First-principles data

| formula | system | functional | remark | harmonic frequency [cm^-1] |
|---|---|---|---|---|
| OH-terminated α-cristobalite SiO2(101) with 4.9 single Si-OH groups per nm² | band of the Si-O stretch of OH bonded to Si (mixed with the bend of OH bonded to Si; motion of the slab's own bonds; the 3rd highest in wavenumber of 3 such; one mode per cell) at the reacting site after the step O-HfBr3* + H → O-HfBr2* + HBr (earlier: HfBr4 binds at O-H and loses Br as HBr), 1.6 nm² cell | rev-vdW-DF2 | such values missed their lab check in r2SCAN+rVV10; the product may have lower forms; less sure, as it couples to atoms that were held | 852 |